Compound, System, Functional, Remark, Mole fraction (at the temperature where the vapor pressure is 1 Torr)
gaseous Zn4(C5H9O2)4(Et)4 in the saturated vapor over solid Zn4(C5H9O2)4(Et)4 (C5H9O2 has SMILES [O-]CC1CCCO1), "molecular crystal, space group I41/a, 2 formula units per primitive cell", r²SCAN-D4//rev-vdW-DF2, "the same calculation in rev-vdW-DF2 missed its lab check on differences between like compounds; melting and decomposition are ignored; this method overstates metal-organics' vapor pressures, on average over tenfold", 0.91
gaseous Mg2(thd)2(dmamp)2 in the saturated vapor over solid Mg2(thd)2(dmamp)2, "molecular crystal, space group P-1, 1 formula unit per primitive cell", rev-vdW-DF2, "this method missed its lab check on differences between like compounds; melting and decomposition are ignored; this method overstates metal-organics' vapor pressures, on average over tenfold; a very soft mode may overstate the entropy and pressure; this functional's sublimation energies depend on the pseudopotentials", 1
gaseous Ga2(C7H10F6NO2)2(Me)4 in the saturated vapor over solid Ga2(C7H10F6NO2)2(Me)4 (C7H10F6NO2 has SMILES COCCNCC([O-])(C(F)(F)F)C(F)(F)F), "molecular crystal, P21/c symmetry, primitive-cell Z = 2, hypothetical structure with the In analogue as template", r²SCAN+rVV10//rev-vdW-DF2, "the same calculation in rev-vdW-DF2 missed its lab check on differences between like compounds; melting and decomposition are ignored; the molecule's bonds changed as the crystal relaxed, so its structure may be wrong; the molecule's bonding changes as it leaves the crystal", 1.3e-07
gaseous InC4H12Sb in the saturated vapor over solid In3(C2H6Sb)3(Me)6 (C2H6Sb has SMILES [CH3][Sb-][CH3]), "crystal of discrete molecules packed in P21/c, 4 f.u. in the primitive cell", rev-vdW-DF2, "this method missed its lab check on differences between like compounds; melting and decomposition are ignored; this method overstates metal-organics' vapor pressures, on average over tenfold; a very soft mode may overstate the entropy and pressure; this functional's sublimation energies depend on the pseudopotentials", 0.0038
gaseous Ga2(C3H7S)6 in the saturated vapor over solid Ga2(C3H7S)6 (C3H7S has SMILES CC(C)[S-]), "molecular crystal, space group P-1, 1 formula unit per primitive cell, hypothetical structure derived from the Al analogue, idealized ordered version of a disordered crystal", PBE0-D4//rev-vdW-DF2, "the same calculation in rev-vdW-DF2 missed its lab check on differences between like compounds; melting and decomposition are ignored; this method overstates metal-organics' vapor pressures, on average over tenfold", 0.97
gaseous Nb2(OiPr)8(OMe)2 in the saturated vapor over solid Nb2(OiPr)8(OMe)2, "P-1 molecular crystal, 1 f.u. per primitive unit cell, hypothetical packing using the Ta analogue as template", PBE0-D4//rev-vdW-DF2, "the same calculation in rev-vdW-DF2 missed its lab check on differences between like compounds; melting and decomposition are ignored; this method overstates metal-organics' vapor pressures, on average over tenfold; a very soft mode may overstate the entropy and pressure", 0.092
gaseous AlC5H15N2 in the saturated vapor over solid Al2(NMe2)4(Me)2, "molecular crystal, space group P21/c, 4 formula units per primitive cell, hypothetical packing copied from the Ga analogue, an ordered model of a disordered crystal", r²SCAN+rVV10//rev-vdW-DF2, the same calculation in rev-vdW-DF2 missed its lab check on differences between like compounds; melting and decomposition are ignored, 9.6e-08